DFT results

When WSSe [P-6m2] (+1% biaxial strain in the (0001) plane) is calculated with rev-vdW-DF2, the volume is 19.5 Å^3/atom.

We ran LDA on Fe4CoAl2 [R-3m] (at 2 GPa) and found that its total magnetic moment per atom is 0.97 μB per atom.

We ran PBEsol on zirconium disilicide [P6₄22] (lattice fixed to that of TaSi₂) and found that its average DOS within approximately ±0.2 eV of the Fermi level is 0.432 states/eV per atom, its GH is 124.6 GPa, its polycrystalline Young's modulus (Hill) is 316.4 GPa, its C11 is 407.5 GPa, its C12 is 136.4 GPa and its C13 is 102.8 GPa. In experiments on unstrained ZrSi2 (orthorhombic, Cmcm), the Young's modulus is 234.8 GPa.

When SiSb₄S₇ [P-3m1] is calculated with r2SCAN, the directionally averaged hole effective mass (harmonic mean) is 0.487 mₑ.

We ran r2SCAN on ZrAgGe [I4/mmm] and found that its enthalpy of formation is -0.53 eV atom⁻¹.

When Fe₄ZrSrGe₄ [C2/m] is calculated with SCAN, the average DOS within approximately ±0.2 eV of the Fermi level is 0.502 states/eV per atom, the spin polarisation in the vicinity of the Fermi level is -13.70 % and the largest single-site spin moment (m_max) is 2.444 Bohr magnetons.

We ran PBEsol+DMFT on Mo₂Ta₅ [R-3m] and found that its maximum PM-phase persistent d-shell moment is 0.030 Bohr magnetons, its maximum instantaneous local moment of a d shell is 1.720 Bohr magnetons and its m*/m_band is 1.024.

We ran PET-MAD-S 1.6 (machine-learned potential) on BiLuO₄ [P2₁/c] (under uniaxial strain of +1% in the [001] direction) and found that its ΔE vs. the undeformed cell is 0.764 meV/atom and its uniaxial stress (tension positive) is 1.814 GPa.